First-principles data

Crystal & Symmetry & System & Theory & Remark & m_e* [m_0] \\
\hline
NdBr3 & Cmcm & sheet, 2 layers & r2SCAN+D3(BJ) & doubtful & 3.60 \\
Bi3SbGa2Te9 & Cm, No. 8 & - & MS1 & doubtful: the gap is so narrow that the bands may be inverted & 0.54 \\
AlGa2AsTe3 & Cm, No. 8 & - & r2SCAN & - & 0.13 \\
Li2Na2Cs4Te3Se & Fmm2, No. 42 & - & PBEsol & - & 0.23 \\
GaAl3Te10 & P1, No. 1 & - & rVV10 & doubtful: it relaxed to a cell whose proportions differ from the given one's by over 8% & 0.49 \\
PbHf3O7 & P21/m & - & PBEsol & - & 0.82 \\
AlSe & Cmcm, No. 63 & - & rev-vdW-DF2 & doubtful & 0.46 \\
Cd6S2Se3Te & P31m, No. 157 & - & TM & - & 0.10 \\
Ga2Sc5N7 & C2/m, No. 12 & - & PBEsol & - & 0.40 \\
HgCd2S2Te & Imm2, No. 44 & - & r2SCAN & - & 0.08 \\
CsCdBr2Cl & P4/mmm & - & LDA & - & 0.16 \\
Sn2Pb3Se2Te3 & C2/m, No. 12 & - & rSCAN & doubtful & 0.14 \\
HgNaSe & C2/m, No. 12 & - & r2SCAN+SOC & - & 0.25 \\
AlGaTe5 & Cmc21 & - & rev-vdW-DF2 & doubtful: two programs disagree under rev-vdW-DF2 & 0.24 \\
ZnCd5Se3Te2S & Pm & - & PBEsol & doubtful: the gap is so narrow that the bands may be inverted & 0.05 \\
CaSr3Ge2S8 & C2, No. 5 & - & LMBJ & - & 0.61 \\
BaMgBiH & P4/nmm & - & LDA & - & 0.32 \\
Rb2GeClBr3 & Immm, No. 71 & - & vdW-DF2 & - & 0.24 \\
Cs2AgAuBr3Cl3 & Fmm2 & - & PBEsol & - & 0.23 \\
CdMgSn2Pb2Se6 & C2, No. 5 & - & mBEEF & - & 0.28 \\
Al2AuAgO4 & P-6m2, No. 187 & - & mBEEF & - & 0.54 \\
Cs3Bi3S3TeSe2 & Cm & - & PBEsol & - & 0.18 \\
Ga3AlCa4As4O4 & Cm, No. 8 & - & r2SCAN & - & 0.30 \\
Bi4Sb2Se4S2Te3 & P-1, No. 2 & - & rev-vdW-DF2 & - & 0.13 \\
K2CdGeS4 & I-42m & - & HSE06 & - & 0.30 \\
MgP2 & Pna21, No. 33 & - & HSE06 & - & 0.48 \\
ZrSn2PtSe8 & C2 & sheet, 1 layer & rVV10 & - & 0.52 \\
SrLa2SnO6 & P21/c & - & r2SCAN+D3(BJ) & - & 0.52 \\
RhTeBr & C2/m, No. 12 & two-dimensional crystal, 3-layer & TASK & doubtful & 0.38 \\
Mo2S2SeTe & C2/m, No. 12 & two-dimensional crystal, 1 monolayer & r2SCAN+rVV10 & - & 0.54 \\
BiCu2SbS2F4 & Amm2, No. 38 & - & PBEsol & - & 0.43 \\
B2NP & Pmc21, No. 26 & - & r2SCAN & doubtful & 0.27 \\